Computed values

With B2GP-PLYP-D3(BJ)//ωB97X-D3(BJ), we obtain for the gas-phase dissociative electron attachment e⁻ + Mg(OiPr)2 → Mg(OiPr) + OiPr⁻ (remark: not checked against measurements) a thermochemical threshold at 0 K of 2.33 eV. With HSE06 on r²SCAN geometries, we obtain for H interstitial at the Ga-core 30° Shockley partial dislocation in GaP in F-43m, no. 216 (Burgers vector 1/6⟨112⟩, line along ⟨110⟩, glide plane (111), core structure: glide set, with its core atoms paired along the line, one defect per 15.4 Å of line) (remark: the same calculation in r2SCAN missed its lab check in Si; includes the potential of a charged line, which depends on the cell) a defect–dislocation binding energy at E_F = E_V + 0.71 eV, positive for attraction of 1.65 eV and a defect–dislocation binding energy at E_F = E_V + 1.96 eV, positive for attraction of 0.33 eV.